First-principles data

- Cd3HgS2SeTe (Amm2, no. 38): DFT (PBEsol) energy of mixing from Cd4S2SeTe and Hg4S2SeTe in the Amm2 structure 9.025 meV/atom